non-crystalline 55Al2O3·45Ta2O5 by DFT (r2SCAN) (remark: a learned potential made the glass) -> ΔE_f -3.042 eV per atom
non-crystalline 25.4Al2O3·45.1MgO·16.9SiO2·12.5TiO2 by a learned potential -> specific mass 2.877 g cm⁻³, total atomic number density 82.40 atoms/nm³, mean cation coordination number 4.531
non-crystalline 72SiO2·12.8La2O3·9.1B2O3·6.1ZrO2 by DFT (r2SCAN) (remark: a learned potential made the glass) -> ε_s 7.71
non-crystalline Si0.5Al0.25Y0.25O0.968N0.521 by r2SCAN with HSE06's shift (remark: a learned potential made the glass) -> theoretical Tauc gap energy E_T 4.91 eV, real part of the refractive index at 633 nm 1.858
non-crystalline 90.6TiO2·4.2Bi2O3·5.2ZrO2 by r2SCAN with HSE06's shift (remark: a learned potential made the glass) -> theoretical Tauc gap energy E_T 3.85 eV, real part of the refractive index at 633 nm 2.450
non-crystalline 76.3ZnO·20.6GeO2·3.1In2O3 by DFT (r2SCAN) (remark: a learned potential made the glass) -> ε_s 11.7
non-crystalline As15Sb40Se33S12 by DFT (r2SCAN) (remark: a learned potential made the glass) -> ε_s 26.9
non-crystalline 34.5SiO2·14.9Ga2O3·28.7ZnO·21.8WO3 by DFT (r2SCAN) (remark: a learned potential made the glass) -> ε_s 7.87
amorphous Si79Al13Sr8 oxide by r2SCAN with HSE06's shift (remark: a learned potential made the glass) -> theoretical Tauc gap energy E_T 6.89 eV, real part of the refractive index at 633 nm 1.506
amorphous Si58Al20Mg14B8 oxide by r2SCAN+rVV10 (remark: a learned potential made the glass) -> gravimetric density 2.534 g cm⁻³, modulus of elasticity in tension 77.9 GPa, mean cation coordination number 4.06, avg. bond length 1.707 Å, energy of formation -2.98 eV per atom
non-crystalline 63SiO2·21.2La2O3·15.8TiO2 by DFT (r2SCAN) (remark: a learned potential made the glass) -> ε_s 12.8
amorphous B52Si48 oxide by r2SCAN with HSE06's shift (remark: a learned potential made the glass) -> theoretical Tauc gap energy E_T 8.07 eV, real part of the refractive index at 633 nm 1.477